First-principles data

At the DFT-LDA level, Na2Te [P4/nmm] shows an E_form of -0.88 eV/atom. When Na2Te (II) is measured, the formation enthalpy is -84 kcal/mol.

At the DFT (PBEsol) level, ordered In0.5Al0.5BP2 [Pm] shows an E_form of -0.03 eV/atom.

According to MACE-MPA-0 (machine-learned potential), Sn2MgTe3 [P-3m1] has an E_form of -0.47 eV/atom.

At the SCAN level, Fe2BaSe4 [I4/m] (remark: not the ground state; doubtful: it includes the strain energy of another functional's geometry) shows an E_form of -0.87 eV/atom.

At the PET-OMat-S (machine-learned potential) level, NiSc2P [Amm2] shows an E_form of -1.02 eV/atom.

At the r²SCAN+D4 level, Bi3Cs3Se5S [Cm] (remark: doubtful: it includes the strain energy of another functional's geometry) shows an E_form of -0.90 eV/atom.

At the PET-OMAD-S (machine-learned potential) level, LaTiSi3 [P63/mmc] shows an E_form of -0.68 eV/atom.

According to MACE-MPA-0 (machine-learned potential), MgZn3O4 [P-43m] has an E_form of -1.87 eV/atom.